| compound | symmetry | method | remark | result |
|---|---|---|---|---|
| YbNaFr2I6 | Fm-3m | r²SCAN+rVV10 | - | highest nuclear quadrupole resonance frequency of iodine 72.7 MHz |
| CaAu4Zn2 | I4/mmm | DFT-r2SCAN | - | E_f -0.5 eV/atom |
| Rb4AgBr3 | Cmmm | r²SCAN+rVV10 shifted to the HSE06 gap | - | a-axis refractive index at 589 nm 1.93; refractive index at 589 nm for light polarized along b 1.92; index of refraction along c at a wavelength of 589 nm 2.11 |
| ErK3Si2O7 | P63/mcm | r²SCAN shifted to the HSE06 gap | 4f levels left out | optical absorption edge at 1 μm⁻¹ (direct transitions only) 6.41 eV; calculated excess of the optical onset over the energy gap 1.03 eV; optical absorption edge at 10 μm⁻¹ (direct transitions only) 7.28 eV; linear absorption coefficient (direct transitions, 589 nm) 0.00 per μm; ideal solar cell efficiency η (thickness L = 0.5 μm, direct absorption) 0.0 % |
| Mn2PbCaF8 | Cmmm | r²SCAN+U | - | electron density-of-states effective mass 1.8 m_e; effective DOS Nc (T = 300 K) 6e+19 cm^-3; energy separation to the next conduction band of the same spin 0.03 eV; hole effective mass mh* 16 m_e; mh* (DOS) 14 m_e; Nv at 300 K 1.3e+21 cm^-3 |
| Au4Yb | I4/m | DFT-r2SCAN | - | mean Yb Bader volume 13.8 Å³; mean Au Bader volume 20.4 Å³ |
| BaScIn | P4/nmm | DFT-r2SCAN | - | 5p-projected electron count per Ba site in the occupied bands 6.0; normalized first moment of the occupied Ba 5p projected density of states about EF -14.06 eV; 3d-projected electron count per Sc site in the occupied bands 1.6; normalized first moment of the occupied Sc 3d projected density of states about EF -0.88 eV; 5s-projected electron count per In site in the occupied bands 1.4; normalized first moment of the occupied In 5s projected density of states about EF -5.13 eV |
| Al2Ga3Y3O12 garnet | - | DFT-r2SCAN | - | electron effective mass 0.41 m_e |